First-principles data

Q: What does MS-B86bl give for orthorhombic TiMoAs2 [Pmc21]?
A: The density of states within about 0.2 eV of the Fermi energy is 0.406 states/eV per atom.

Q: What does PBEsol give for cubic Ca6AlSnO2 [Fm-3m] (+1.5% biaxial strain in the (001) plane)?
A: The density of states within about 0.2 eV of the Fermi energy is 0.558 states/eV per atom, the E_strained − E_unstrained is 2.034 meV/atom and the mean biaxial stress (tension positive) is 1.049 GPa.

Q: What does r2SCAN give for monoclinic Ca3MgGe6 [Pm]?
A: The density of states within about 0.2 eV of the Fermi energy is 0.155 states/eV per atom.

Task: estimate the SOGGA result for tetragonal NbRhAl5 [P4/mmm].
Answer: density of states within about 0.2 eV of the Fermi energy 0.477 states/eV per atom, isotropic shear modulus μ (Hill approximation) 72.83 GPa, E_VRH 185.6 GPa, C11 228.2 GPa, C12 78.59 GPa and C13 91.56 GPa

Task: estimate the PBEsol+SOC result for HoMg2 [Fd-3m].
Answer: density of states within about 0.2 eV of the Fermi energy 1.722 states/eV per atom, maximum spin magnetic moment on a single atom 3.342 Bohr magnetons and largest absolute orbital contribution to an atom's magnetic moment 3.865 Bohr magnetons

Task: estimate the r2SCAN result for rhombohedral CoPtAl6 [R3m] (on the lattice of CoNiAl6).
Answer: density of states within about 0.2 eV of the Fermi energy 0.366 states/eV per atom, spin polarisation near the Fermi level -2.44 % and maximum spin magnetic moment on a single atom 1.529 Bohr magnetons

Task: estimate the WC result for D019 MoIr3 (-1.5% uniaxial strain along [1-100]).
Answer: density of states within about 0.2 eV of the Fermi energy 0.594 states/eV per atom

Task: estimate the N12 result for orthorhombic VCr2InB4 [Pmmm].
Answer: density of states within about 0.2 eV of the Fermi energy 0.577 states/eV per atom